VOF2 (space group P1) by r²SCAN+U => spin splitting between the valence band edges 0.09 eV, E_CBM(opposite spin) − E_CBM 0.80 eV
ordered Ga0.75Al0.25N (space group Pm) by DFT-r2SCAN => electric field gradient (EFG) Vzz at aluminum nuclei 0.27 ×10²¹ V/m², Al quadrupolar asymmetry parameter ηQ 0.42, magnitude of e²qQ/h at the Al site 0.951 MHz, position of the highest-frequency peak in the aluminum NQR spectrum 0.276 MHz
Na2UPo3 (space group C2/m) by r²SCAN+rVV10 => mean Bader charge on sodium atoms 0.84 e, mean Bader charge on uranium atoms 1.67 e, mean Bader charge on polonium atoms -1.12 e
Fr4HBr3 (space group Cmmm) by r²SCAN+rVV10 => electron effective mass along the c axis 0.59 m_e, electron mass parallel to the a-axis 1.1 m_e, me*[010] 1.2 m_e